DFT results

Q: What does r²SCAN+rVV10 give for hexagonal SnCdNa$_{2}$ (No. 194)?
A: The width of the hyperbolic energy window is 0.00 eV, the chroma √(a*² + b*²) is 6, the L* is 78, the a* (CIE 1976 L*a*b*) is -5, the b* is -5 and the total solar absorptance of a smooth, flat surface is 52 %.

Q: What does r2SCAN give for CaPt2Ga7 (I4/mmm)?
A: The width of the hyperbolic energy window is 0.00 eV, the chroma √(a*² + b*²) is 4, the L* is 84, the a* (CIE 1976 L*a*b*) is -2, the b* is 3 and the minimum plasma energy over polarizations is 4.94 eV.

Task: estimate the r²SCAN+rVV10 result for orthorhombic ZrTe$_{5}$ (No. 63).
Answer: width of the hyperbolic energy window 0.00 eV, chroma √(a*² + b*²) 9, L* 70, a* (CIE 1976 L*a*b*) 5, b* 7 and total solar absorptance of a smooth, flat surface 53 %

Q: What does r2SCAN give for SrAl4 (I4/mmm)?
A: The width of the hyperbolic energy window is 0.27 eV, the chroma √(a*² + b*²) is 5, the L* is 82, the a* (CIE 1976 L*a*b*) is 1, the b* is -5 and the minimum plasma energy over polarizations is 2.45 eV.